DFT results

tetragonal Ga₄Cr₂Sc in I4/mmm, no. 139; PBEsol+SOC; average DOS within approximately ±0.2 eV of the Fermi level 0.618 states/eV per atom; largest local magnetic moment (spin contribution) 0.282 μB; largest magnitude of the atomic orbital moment μL 0.006 μB
La2Au2Ga in P4/mbm; GGA-PBEsol; average DOS within approximately ±0.2 eV of the Fermi level 0.717 states/eV per atom; VRH shear modulus G 22.84 GPa; E_VRH 62.27 GPa; elastic modulus C11 88.12 GPa; elastic modulus C12 63.11 GPa; elastic modulus C13 69.78 GPa
tetragonal PdPtZr₆ (100) in I4/mmm, no. 139, 7.0-Å-thick slab; GGA-PBEsol; average DOS within approximately ±0.2 eV of the Fermi level 1.494 states/eV per atom
monoclinic V₂ZrHfSe₈ in C2/m, no. 12, sheet, 1L; r²SCAN+D3(BJ); average DOS within approximately ±0.2 eV of the Fermi level 0.279 states/eV per atom; spin polarization near the Fermi level 62.55 %; largest local magnetic moment (spin contribution) 1.439 μB
half-Heusler PtDySb (110), 4.6-Å-thick slab; GGA-PBEsol; average DOS within approximately ±0.2 eV of the Fermi level 2.906 states/eV per atom; spin polarization near the Fermi level -83.40 %; largest local magnetic moment (spin contribution) 4.607 μB
tetragonal RuCr₄ (100) in I4/m, no. 87, 9.6-Å-thick slab; HSE12s; average DOS within approximately ±0.2 eV of the Fermi level 0.663 states/eV per atom
ZnAgPtSc, (110) film, thickness ~9 Å, Cd replacing the outermost Ag atoms; BEEF-vdW (remark: doubtful); average DOS within approximately ±0.2 eV of the Fermi level 0.648 states/eV per atom
monoclinic Co₃PdSiGe₃ in Cm, no. 8; GGA-PBEsol; average DOS within approximately ±0.2 eV of the Fermi level 0.559 states/eV per atom; VRH shear modulus G 54.61 GPa; E_VRH 147.9 GPa; Poisson's ratio νH in the Hill approximation 0.354; aggregate compressional wave velocity VP 5.411 km s⁻¹; transverse wave speed cT in a polycrystalline solid 2.570 km s⁻¹